CrOSe [C2/m, No. 12] by r2SCAN => electron density of states mass 3.5 m_e, effective density of conduction states at 300 K 1.7e+20 per cm³, distance to the next conduction band of its spin 0.84 eV, hole mass 0.78 m_e, hole density of states mass 1.6 m_e, effective density of valence states at 300 K 4.9e+19 per cm³